formula & symmetry & method & theoretical smallest direct gap [eV] \\
\hline
GeSi₂ & C2/m & MGGAC & 1.748 \\